First-principles data

Crystal  Symmetry  System  Theory  D(E) averaged from about 0.4 eV below to about 0.4 eV above E_F [states/eV per atom]  Spin polarization P close to the Fermi level [%]  M_tot per cell [Bohr magnetons]  Maximum atom-resolved spin moment [Bohr magnetons]
orthorhombic B4 Co3 Fe4 Ni1  Amm2, #38  neutral B monovacancy, 36-atom cell  PBEsol  0.944  -27.71  29.61  1.974